Calculated properties

With rev-vdW-DF2//r²SCAN+rVV10, we obtain for the reaction Ru(tmm)(CO)3 → Ru(tmm)(CO)2* + CO (Ru(tmm)(CO)3 = tricarbonyl(trimethylenemethane)ruthenium) on monoclinic HfO₂(1̄11) hydroxylated to 2.3 OH/nm² at terminal sites and 2.3 OH/nm² at bridging sites (lateral cell area: 1.31 nm²) (remark: not checked against measurements) a reaction energy (from the separated reactants to the adsorbed products) of 0.53 eV, a reaction energy (from the separated reactants to the separated products) of 0.69 eV and a desorption energy of the gaseous product of 0.16 eV.